Simulation summary

With r2SCAN, we obtain for SnTi₂CaO₆ in Amm2 a distance to the next valence band of 1.63 eV.